{"compound": "zinc tin nitride", "space_group": "P3m1", "method": "a fit to the RPA's screening (on r2SCAN's bands)", "inverse range of the screening [Å⁻¹]": 1.42}